GaSe, 2D sheet
functional: rVV10
remark: doubtful: it includes the strain energy of another functional's geometry
E_f: -0.50 eV atom⁻¹